one-shot HSE06 on r2SCAN+rVV10 orbitals and geometries run on a free-standing (10-10) film of 6 cation layers cut from wurtzite (P63mc) ZnO, 2×1 cell, bare, doped with 1 In for Zn and 1 N for O per 34 Å² cell, dopants in the second cation layer (remark: the same calculation in r2SCAN+rVV10 missed its lab check) finished: In segregation energy relative to the film center, negative when favorable = -0.123 eV per In